Calculated properties

Task: estimate the LAK on r2SCAN geometries result for an O atom (bonded to 2 In, 1 Ga and 1 Zn; 3.62 Å from the defect) at interstitial H (charge -1; as a hydroxyl; nearest metals Zn at 2.4 Å, Ga at 2.5 Å, Ga at 2.7 Å, Zn at 2.9 Å and Zn at 2.9 Å) in InGaZnO<sub>4</sub> (amorphous) (remark: such values missed their lab check; a learned potential made the glass; it may ionize in a larger cell; metals trap two of the electrons, and in HSE06 such forms are almost never as stable as charge +1).
Answer: ¹⁷O quadrupolar coupling constant C_Q 3.28 MHz